Simulation summary

* reaction Rh(acac)(cod)* → Rh(cod)* + acac* on Rh(111) precovered with 7.6 O per nm², 1.57 nm² cell, acac: acetylacetonate, cod: 1,5-cyclooctadiene: rev-vdW-DF2 (remark: the layer has a lower arrangement that the search missed; the layer rearranges into a higher form than its reference, and a lower one may exist; the search may have missed a lower arrangement of the layer) d(Rh–O) at the transition state for the bond being cleaved 2.29 Å, magnitude of the TS imaginary frequency with the slab atoms held fixed 52 1/cm, net adsorbate charge at the transition state from Bader analysis 0.30 e, E_ZPE(TS) − E_ZPE(IS) -0.04 eV